one-shot HSE06 on r2SCAN+rVV10 orbitals and geometries gives a substrate-free ZrO2 film with a thickness of 10 cation layers, cut parallel to the (111) plane of the polar Pca21 crystal (P along c, adsorption of 1 OH⁻ on the P+ surface and 1 H⁺ on the P− surface per 46 Å²) (remark: not checked against measurements; sensitive to the arrangement of H) a change in ionization potential relative to the bare film (from the bulk VBM, averaged over both surfaces) of -0.76 eV.